monoclinic SnPSe₃ [P2₁/c], S_{Se} defect (site 2 of 3), 1 out of 24
functional: PET-OMAD-S (machine-learned potential)
substitution energy E_sub: -0.18 eV

rhombohedral PtPd₃Bi₈ (0001) surface [R3̄], film thickness 3.9 Å
functional: r2SCAN+SOC
remark: doubtful
workfunction: 3.81 eV